DFT results

* CsReCl4 (space group Ama2): r2SCAN+rVV10 E_hull 56 meV per atom, atomization energy per atom 3.77 eV/atom, crystal density 4.42 g/cm^3, formation energy per atom including spin-orbit coupling -1.426 eV/atom
* AgSn2Bi (space group P4/mmm): r2SCAN+rVV10 worst-axis resistivity scaling figure of merit ρ_0 × λ 11.0 ×10⁻¹⁶ Ω m²